Computed values

- Zn7Se2S4Te (space group Cm): optB88-vdW (remark: doubtful: it includes the strain energy of another functional's geometry) ΔE_mix vs. Imm2 Zn7Se6Te and Imm2 Zn7S6Te 5.489 meV/atom